First-principles data

| crystal | space group | method | density [g/cm³] | mean distance to the nearest neighbour [Å] | lattice constant a [Å] | lattice constant c [Å] | mean distance from the Ca site to its first shell of neighbours [Å] |
|---|---|---|---|---|---|---|---|
| Ca3SeO6 | R-3 | DFT-HSE06 | 4.017 | 1.953 | 5.644 | 13.27 | 2.555 |